crystal  case  functional  remark  result
PSG with a cation fraction P/(P + Si) of 1/9 (model Si$_{32}$P$_4$O$_{74}$)  reaction P=O + HF → P(F)-OH of one molecule with one P=O bond, at one 1.46 Å bond picked as typical, with the attacked P bonded to 4 O, and the double bond's O to 1 P, with the molecule beside it, before it reacts  r²SCAN+rVV10  the glass is a bond-switching model  distance from the attacked P to the double bond's O 1.47 Å; distance from the attacked P to the molecule's F 3.18 Å; distance from the molecule's F to the transferred H 0.97 Å; distance from the double bond's O to the transferred H 1.57 Å
borophosphosilicate glass (Si$_{28}$B$_6$P$_4$O$_{75}$, B:P:Si = 3:2:14)  reaction P=O + NH3 → P(NH2)-OH of one molecule with one P=O bond, at one 1.45 Å bond picked as typical, with the attacked P bonded to O at 1.45, O at 1.56, O at 1.57 and O at 1.58 Å, and the double bond's O to 1 P, with the molecule beside it, before it reacts  r²SCAN+rVV10  the glass is a bond-switching model  distance from the attacked P to the double bond's O 1.45 Å; distance from the attacked P to the molecule's N 3.48 Å; distance from the molecule's N to the transferred H 1.02 Å; distance from the double bond's O to the transferred H 2.68 Å